DFT results

- SrAl$_{2}$ZrO$_{6}$ (space group No. 15): r2SCAN enthalpy of formation -3.46 eV/atom
- Ta$_{3}$Bi$_{5}$ (space group No. 123): r²SCAN+rVV10 V/N 28.2 Å^3/atom
- SrPrCuSe$_{3}$ (space group No. 62): r²SCAN+rVV10 mass density 5.71 g/cm³, formation energy ΔE$_{cp}$ relative to the most competing phases -11 meV atom⁻¹
- TcRu$_{3}$ (space group No. 59): r2SCAN enthalpy of formation -0.07 eV/atom
- Sc$_{4}$As$_{2}$S$_{3}$ (space group No. 5): r²SCAN+rVV10 enthalpy of formation -1.93 eV/atom
- Ni$_{2}$Cu$_{3}$ (space group No. 166): r2SCAN enthalpy of formation 0.03 eV/atom
- Ba$_{3}$MgO$_{4}$ (space group No. 129): r²SCAN+rVV10 total magnetic moment per atom 0.00 μB per atom
- Zn3AlCrN4 (space group P2/m): r2SCAN enthalpy of formation -0.49 eV/atom